Calculated properties

Formula, System, Functional, Remark, Result
a-InGaZnO4 at a low density of 5.24 g/cm³, "O atom (bonded to 2 In and 1 Ga; 3.54 Å from the defect) at interstitial H (charge +1; as a hydroxyl; nearest metals Zn at 2.5 Å, In at 2.7 Å, Ga at 3.2 Å, Ga at 3.4 Å and Zn at 3.5 Å)", HSE06 on r²SCAN geometries, such values missed their lab check; a learned potential made the glass, ¹⁷O C_Q 4.28 MHz
"amorphous mixed oxide of indium, gallium and zinc in the atomic proportions 2:1:1", "O atom (bonded to 2 In and 1 Zn; to 3 In and 1 Zn without the defect; 3.43 Å from the defect) at interstitial H (charge -1; as a hydroxyl; nearest metals Ga at 2.4 Å, In at 2.5 Å, In at 2.6 Å, Zn at 2.7 Å and In at 3.0 Å)", r2SCAN meta-GGA, "such values missed their lab check; a learned potential made the glass; it may ionize in a larger cell; metals trap two of the electrons, and in HSE06 such forms are almost never as stable as charge +1", ¹⁷O C_Q -3.18 MHz; EFG tensor asymmetry 0.66
"amorphous mixed oxide of indium, gallium and zinc in the atomic proportions 2:1:3", "O atom (bonded to 2 In and 2 Zn at 1.97 to 2.23 Å), melt-quench model no. 2, without defects", LAK on r²SCAN geometries, such values missed their lab check; a learned potential made the glass, ¹⁷O C_Q 5.29 MHz
amorphous In-Ga-O with In:Ga = 1:2, "O atom (bonded to 2 In and 2 Ga; 3.41 Å from the defect) at an O vacancy (charge 0; the missing O was bonded to 1 In and 2 Ga; nearest metals Ga at 1.6 Å, Ga at 1.8 Å, In at 2.2 Å, Ga at 3.2 Å and Ga at 3.5 Å)", HSE06 on r²SCAN geometries, such values missed their lab check; a learned potential made the glass, ¹⁷O C_Q 1.02 MHz
"amorphous mixed oxide of indium, gallium and zinc in the atomic proportions 1:2:1", "O atom (neighbours Ga at 1.81 Å (which has 4 O), Zn at 1.95 Å (4 O), In at 2.28 Å (4 O); 3.19 Å from the defect) at an O vacancy (charge 0; the missing O was bonded to 1 In and 2 Ga; nearest metals Ga at 1.4 Å, In at 1.7 Å, Ga at 2.9 Å, Zn at 3.3 Å and Ga at 3.4 Å)", LAK on r²SCAN geometries, such values missed their lab check; a learned potential made the glass, ¹⁷O C_Q 4.36 MHz; EFG tensor asymmetry 0.46
"amorphous mixed oxide of indium, gallium and zinc in the atomic proportions 1:1:4", "O atom (bonded to 4 Zn at 1.93 to 2.13 Å), melt-quench model no. 2, without defects", LAK on r²SCAN geometries, such values missed their lab check; a learned potential made the glass, ¹⁷O C_Q -2.03 MHz
"amorphous mixed oxide of indium, gallium and zinc in the atomic proportions 5:1:3", "O atom (bonded to 3 In; 3.19 Å from the defect) at interstitial H (charge +1; as a hydroxyl; nearest metals Zn at 2.4 Å, In at 2.6 Å, Ga at 2.6 Å, In at 2.8 Å and In at 3.1 Å)", LAK on r²SCAN geometries, such values missed their lab check; a learned potential made the glass, ¹⁷O C_Q 4.08 MHz
"amorphous mixed oxide of indium, gallium and zinc in the atomic proportions 10:1:1", "O atom (bonded to 2 In, 1 Ga and 1 Zn; 3.91 Å from the defect) at interstitial H (charge +1; as a hydroxyl; nearest metals In at 2.5 Å, In at 2.7 Å, Ga at 2.7 Å, In at 2.8 Å and In at 2.9 Å)", r2SCAN meta-GGA, such values missed their lab check; a learned potential made the glass; includes a lasting rearrangement of the glass, ¹⁷O C_Q 2.10 MHz; EFG tensor asymmetry 0.68